Computed values

When Geᵢ in In₂GeSe (#122) is calculated with r2SCAN+rVV10 with HSE06 band edges (remark: further charges may be stable), the ε(2+/+) − Ev is 0.48 eV, the Ec − ε(2+/+) is 0.01 eV, the ε(+/0) − Ev is 0.48 eV and the Ec − ε(+/0) is 0.00 eV. When the (10-10) surface of BaBAsO5 (P3121) (ending in O over O and BaAs, from the bulk band edges) is calculated with r2SCAN, the electron affinity is 2.71 eV.